DFT-r2SCAN gives the Σ3(112) tungsten grain boundary with hydrogen in interstice 3 and silicon replacing the host atom at the tight site a segregation energy per defect of -0.14 eV, a boundary energy of 0.47 J/m² and an excess volume of 1.29 Å.
kinetic Monte Carlo on the mean of r²SCAN and BEEF-vdW predicts that oxygen on a monolayer of Ru on Re(0001), after 30 L of O2 at 200 K (remark: a saddle wasn't confirmed) has an oxygen coverage of 0.73 ML.
HSE06 (CP2K, on a learned potential's structure, auxiliary basis: admm-tzp) predicts that boron migrating in charge state +1 along Si⁰-Si²⁺-O (entry 21, with 2.37 Å Si-Si bond and 134° Si-O-Si angle) at the model E interface between (110) silicon and SiO2 has a formation energy relative to the atom in crystalline Si and a host with the same charge of 0.98 eV.
r²SCAN (our DFT code, on a learned potential's structure) predicts that a (10-15) grain boundary in Ru with O in hole 1 and C for its roomy atom and S for its tight atom has a specific resistance of 0.934 fΩ m².
r²SCAN (VASP, on a learned potential's structure, repeats: 2x1x1) gives H diffusion (q = +1) via O-Si⁴⁺-O around site 16 in thick SiO2/Si(001) interface model D (Si-O-Si bond angles of 131° and 139°) an energy change in the hop of 0.480 eV.
HSE06 with spin–orbit coupling predicts that C_Si at the a-Ti0.50(Si,Ge)0.50/Si0.5Ge0.5 contact (sample 17, plane 3, site 1, neighbours: 3 Ge, 1 Si) has a segregation energy from the bulk of -0.03 eV and a shift of the electron barrier of -0.011 eV.
DFT-r2SCAN predicts that a Σ5(210) rhodium grain boundary with fluorine occupying interstitial position 1 has a segregation energy per defect of -1.56 eV, an excess volume of 0.798 Å and a specific resistance of 0.488 fΩ m².
HSE06 (our DFT code, free layers: 2, layers: 4, spin orbit: False) gives O_ads on (111)-oriented Ir a O adsorption energy at 1/4 ML of -1.89 eV.
kinetic Monte Carlo on BEEF-vdW (Quantum ESPRESSO) gives oxygen on the (111) face of nickel after a 100-langmuir dose of O2 at 250 K an oxygen coverage of 0.25 ML.
r²SCAN (our DFT code, unrelaxed) predicts that B in a void on the film side of the a-Ti0.33(Si,Ge)0.67/Si0.5Ge0.5 interface (sample 4, site 2, neighbors: 1 Ti) has a segregation energy from the bulk of -0.2 eV and a shift of the electron barrier of 0.017 eV.
HSE06 with spin–orbit coupling predicts that substitutional Se on Si site 2 (3 Ge and 1 Si neighbours) in plane 3 of the a-Ti0.50(Si,Ge)0.50/Si0.5Ge0.5 contact (wide sample 3) has a segregation energy from the bulk of -1.43 eV and a shift of the electron barrier of -0.447 eV.
r²SCAN (VASP, relaxed, k points: 4) predicts that B_Si at the a-Ti0.50Si0.50/Si contact (sample 11, plane 2, site 1, neighbours: 1 Ti, 4 Si) has a segregation energy from the bulk of -0.41 eV, a shift of the electron barrier of 0.06 eV and a volume added by the dopant of -14.1 Å³.
r²SCAN (our DFT code, unrelaxed, k points: 2) gives Ga substituting for Ge in the amorphous layer at the Ti0.33(Si,Ge)0.67/Si0.5Ge0.5 interface (site 6, coordinated by 3 Ti, 1 Ge and 2 Si, sample 3) a segregation energy from the bulk of -0.51 eV and a shift of the electron barrier of 0.043 eV.
r²SCAN (our DFT code, free layers: 2, k points: 12, layers: 4) predicts that O2 on Nb(110), with oxygen at 1/4 ML has a O2 dissociation barrier of 0.00 eV, a O2 dissociative adsorption energy of -9.80 eV and a work function before O2 arrives of 4.41 eV.
DFT-r2SCAN predicts that a Σ5(310) grain boundary in Mo with S for its roomy atom has a segregation energy per defect of -2.44 eV, a boundary energy of -0.65 J/m² and an excess volume of 1.07 Å.
r²SCAN (our DFT code, on a learned potential's structure) predicts that a Ru (10-12) grain boundary with interstitial O at site 1 and substitutional C at the loose site has a specific resistance of 1.144 fΩ m².
DFT-r2SCAN predicts that sample 6 of the Si/amorphous Ti0.50Si0.50 junction with Si replaced by As at site 10 of the film (neighbour shell of 4 Ti and 4 Si) has a volume added by the dopant of 1.98 Å³, an energy left once the dopant is taken out of 0.0016 eV and a volume change left once the dopant is taken out, in size of 0.24 Å³.
r²SCAN (VASP, relaxed, arrangements: 3, force limit: 0.015) predicts that C migration along the NH–Si⁴⁺–O path (NH replacing O) at the Si(110)/SiO2 interface under -3.5% strain (model A, around site 17, Si–O–Si angles of 135° and 117°) has a formation energy relative to the atom in crystalline Si of 3.27 eV.
LDA (VASP, on a learned potential's structure, mesh ang: 32) predicts that the Mo Σ5(310) grain boundary with substitutional C at the tight site has a segregation energy per defect of -2.57 eV.
HSE06 (our DFT code) gives oxygen adsorbed on +1%-strained Co(0001) with a subsurface Ni layer a O adsorption energy at 1/4 ML of -2.42 eV and a change in work function at 1/4 ML of 0.67 eV.
DFT-r2SCAN predicts that a Σ13(320) grain boundary in Cu with C in hole 2 has an excess volume of 0.418 Å and a specific resistance of 0.643 fΩ m².
HSE06 with spin–orbit coupling predicts that Al_Si at the a-Ti0.62(Si,Ge)0.38/Si0.5Ge0.5 contact (sample 2, plane 2, site 1, neighbours: 2 Ge, 2 Si) has a segregation energy from the bulk of -0.86 eV and a shift of the electron barrier of 0.138 eV.
CCSD(T) (Psi4, basis: cc-pV(Q+d)Z) predicts that H3Si-SiH3 bond activation by insertion of InH has a singlet-triplet gap of the attacker of 192.78 kJ/mol.
LDA (VASP, on a learned potential's structure, mesh ang: 32) predicts that a (10-11) grain boundary in Ru with O at interstitial sites 1 and 2 has a segregation energy per defect of -1.99 eV and a boundary energy of -4.28 J/m².
r²SCAN (VASP, cutoff ev: 450, mesh ang: 32) gives a Σ27(115) grain boundary in Co with O at interstitial site 1 a segregation energy per defect of -1.03 eV and a boundary energy of 0.16 J/m².
r²SCAN (VASP, relaxed, cutoff ev: 420, datasets: semicore) gives P for Ge in the film (site 6, with 5 Ti, 1 Ge and 1 Si as neighbours) at a contact of amorphous Ti0.50(Si,Ge)0.50 on Si0.5Ge0.5, wide sample 4 a segregation energy from the bulk of -1.12 eV, a shift of the electron barrier of 0.007 eV and a volume added by the dopant of -0.622 Å³.
DFT-HSE06 predicts that Si hopping along CH2(for O)-Si⁴⁺-O at a Si(001)/SiO2 interface, model A (around 7: Si-O-Si 131° and 134°) has a formation energy relative to the atom in crystalline Si of 4.79 eV, an energy change in the hop of -1.34 eV and a migration barrier of 0.88 eV.
HSE06 (VASP) predicts that O2 interacting with a clean Co(0001) slab has a O2 dissociation barrier of 0.15 eV, a O2 dissociative adsorption energy of -4.73 eV and a work function before O2 arrives of 4.84 eV.
DFT-r2SCAN predicts that the P-on-Si defect in atomic layer 3 (site 3, next to 4 Si atoms) of the Si/amorphous Co0.50Si0.50 junction, sample 2 has a volume added by the dopant of 0.0846 Å³, an energy left once the dopant is taken out of 0.00032 eV and a volume change left once the dopant is taken out, in size of 0.53 Å³.
r²SCAN (VASP, relaxed, arrangements: 3, force limit: 0.02, mesh: 3) predicts that Si(110)/SiO2 interface model C with one Ge atom hopping along Si(1+)-Si(2+)-O (entry #38, Si-Si distance 2.36 Å, Si-O-Si angle 139 degrees) has a migration barrier of 0.39 eV.
DFT-r2SCAN predicts that a (11-23) grain boundary in Ru with S in hole 1 and S in hole 2 and its roomy atom taken out and C for its tight atom has a segregation energy per defect of -1.65 eV, a boundary energy of -0.33 J/m², an excess volume of 1.78 Å and a specific resistance of 1.076 fΩ m².
HSE06 (our DFT code, free layers: 2, k points: 16, layers: 4) gives O/Pd(1 ML)/Ru(0001) (ε = +3%) a O adsorption energy at 1/4 ML of -0.48 eV and a change in work function at 1/4 ML of 1.15 eV.